Computed values

cubic yttria, H_i-H_i, charge +1, spin 1/2, about C1 symmetry, nucleus: H with 6 O at 2.33 to 2.59 Å and 4 Y at 2.40 to 2.46 Å, part of the defect and with the most spin by HSE06 (remark: this charge is never the stable one) -> A_iso(¹H) 1097 MHz, ¹H anisotropic hyperfine constant b (A∥ = a + 2b) 0.77 MHz, integrated spin magnetization in the atom's Voronoi volume 0.603 electrons, local s-channel spin population (PAW-sphere projection) 0.293 electrons